LAK ΔSCF on r²SCAN geometries run on underdense amorphous InGaZnO4 of density 4.75 g/cm³, In atom (neighbours O at 2.12, 2.15, 2.17, 2.25 and 2.43 Å; H at 1.91 Å; nearest metal Zn at 3.01 Å; 1.91 Å from the defect) at an O vacancy holding two H (charge 0; as two H on metals; the missing O was bonded to 2 In and 1 Ga; nearest metals Ga at 1.7 Å, In at 2.0 Å, In at 2.4 Å, Ga at 3.3 Å and Zn at 3.8 Å) (remark: not checked against measurements; a learned potential made the glass) finished: In 3d XPS binding energy shift vs. the mean over In atoms in the defect-free film = -0.12 eV